DFT results

Zr3Se5S, sheet | PBEsol | theoretical energy gap: 0.54 eV